At the AM05 level, V3Cr (space group Fm-3m, no. 225) (remark: doubtful) shows a ΔH_mix from the Im-3m end members V and Cr of -28.23 meV atom⁻¹.